Formula & Symmetry & Theory & max. atomic moment [μB] & Volume magnetization μ$_{0M}$ [T] & Absolute spin polarisation at the Fermi level [%] & Magnetic energy difference ΔE = E$_{other}$ − E$_{FM}$ (lowest-energy other order) [meV per magnetic atom] \\
\hline
Cr3Pt & Pm-3n & r²SCAN & 2.64 & 0.00 & 0.00 & -394 \\